Calculated properties

| formula | symmetry | theory | result |
|---|---|---|---|
| BSiPN4 | #146 | DFT-PBEsol | lowest optical phonon frequency at Γ (imaginary shown as negative) 191.3 1/cm; mean clamped-ion dielectric constant 3.800; directionally averaged long-wavelength refractive index 1.949; n_e − n_o -0.010 |
| YCuOSe | #129 | hybrid DFT (HSE06) | lowest optical phonon frequency at Γ (imaginary shown as negative) 53.70 1/cm |
| Mg2BN2Cl | #15 | B3LYP | lowest optical phonon frequency at Γ (imaginary shown as negative) 69.61 1/cm |
| LaRh2Si2C | #139 | MACE-MPA-0 (machine-learned potential) | lowest optical phonon frequency at Γ (imaginary shown as negative) 77.25 1/cm |